formula & case & method & remark & result \\
\hline
H_O (one H on an O site) in amorphous In-Al-Zn oxide with In:Al:Zn = 3:1:2 & Fermi level at E_c, μ referenced to ½E[O₂] and ½E[H₂] & r2SCAN & a learned potential made the glass; not checked against measurements; some of its traps are shallow in r2SCAN, and may ionise in a larger cell; at some sites another trap is over 1 eV lower & formation energy spread (1σ) over sites at charge -1 0.63 eV \\
H-occupied O vacancy in amorphous Sn-Zn oxide with Sn:Zn = 1:2 & Fermi level at E_c, μ referenced to ½E[O₂] and ½E[H₂] & DD-PBE0 & a learned potential made the glass; not checked against measurements; some of its traps are shallow in r2SCAN, and may ionise in a larger cell & formation energy spread (1σ) over sites at charge -1 0.56 eV \\
interstitial hydrogen in amorphous indium–gallium–tin–zinc oxide, In:Ga:Sn:Zn = 2:1:1:2 & Fermi level at the conduction band edge, relative to ½H₂ & HSE06 & a learned potential made the glass; not checked against measurements; some of its traps are shallow in r2SCAN, and may ionise in a larger cell & formation energy spread (1σ) over sites at charge -1 0.49 eV \\
F on O's site in amorphous In-Ga-Zn oxide (In:Ga:Zn = 5:1:3) & Fermi level at the conduction band minimum, against ½F2 and ½O2 & HISS & a learned potential made the glass; not checked against measurements; some sites trap no further electrons & formation energy spread (1σ) over sites at charge +1 0.38 eV \\
an O vacancy in amorphous Ga-Sn oxide (Ga:Sn = 1:1) & Fermi level at the conduction band minimum, against ½O2 & HSE06 (relaxed in HSE06) & a learned potential made the glass; not checked against measurements; some of its traps are shallow in r2SCAN, and may ionise in a larger cell; at some sites another trap is over 1 eV lower & formation energy spread (1σ) over sites at charge 0 0.56 eV \\